Computed values

DFT-r2SCAN predicts that PbSb₄Te₄ (No. 164) has a magnetic moment per atom of 0.00 μB per atom. r2SCAN+rVV10 gives LiIn₃AlAs₃Se₂ (No. 44) a magnetic moment per atom of 0.00 μB per atom. r2SCAN+rVV10 gives Zr2Co2SnTe (P-4m2) a magnetic moment per atom of 0.00 μB per atom. DFT-PBEsol gives Ta₄Ge₃As₅ (No. 111) a magnetic moment per atom of 0.00 μB per atom. r2SCAN+U gives Cu₂ZnNiO₄ (No. 12) a magnetic moment per atom of 0.00 μB per atom. DFT-r2SCAN predicts that Bi₂O₂(SO₄) (No. 15) has a magnetic moment per atom of 0.00 μB per atom. DFT-HSE06 gives calcium dioxide (No. 205) a magnetic moment per atom of 0.00 μB per atom. DFT-PBEsol predicts that TaNb5Ga2 (P-4m2) has a magnetic moment per atom of 0.00 μB per atom. DFT-HSE06 predicts that CsScBr₄ (No. 14) has a magnetic moment per atom of 0.00 μB per atom. DFT-r2SCAN predicts that NaBa₄Be₂Zr₂B₆O₁₈ICl₂ (No. 102) has a magnetic moment per atom of 0.00 μB per atom. r2SCAN+rVV10 gives Bi₃InTe₄ (No. 6) a magnetic moment per atom of 0.00 μB per atom. DFT-r2SCAN predicts that LiCu₅AgBe₃ (No. 99) has a magnetic moment per atom of 0.00 μB per atom. r2SCAN+rVV10 gives Pb₄AsP₃ (No. 148) a magnetic moment per atom of 0.00 μB per atom. DFT-r2SCAN gives Dy12Pb4B3C (Im-3m) (remark: 4f moments left out) a magnetic moment per atom of 0.00 μB per atom. DFT-HSE06 predicts that double perovskite Sr₂AlSbO₆ has a magnetic moment per atom of 0.00 μB per atom. DFT-PBEsol predicts that Ti₃Nb₃Ga₂ (No. 155) has a magnetic moment per atom of 0.00 μB per atom. r2SCAN+rVV10 gives Ga5P3Se3 (Pmc21) a magnetic moment per atom of 0.00 μB per atom. r2SCAN+rVV10 predicts that K₂Mg₃Te₄ (No. 8) has a magnetic moment per atom of 0.00 μB per atom. DFT-r2SCAN predicts that MgSnO₂F₂ (No. 47) has a magnetic moment per atom of 0.00 μB per atom. DFT-PBEsol predicts that Ca2Ag6B (Fm-3m) has a magnetic moment per atom of 0.00 μB per atom. DFT-r2SCAN gives HfCuSi (Pnma) a magnetic moment per atom of 0.00 μB per atom. DFT-r2SCAN gives FeBe₄Si (No. 216) a magnetic moment per atom of 0.00 μB per atom. r2SCAN+U predicts that BaCuF₄ (No. 140) (remark: the magnetic order is undecided) has a magnetic moment per atom of 0.00 μB per atom. DFT-r2SCAN predicts that Gd3RuN4 (Pmmm) has a magnetic moment per atom of 2.55 μB per atom.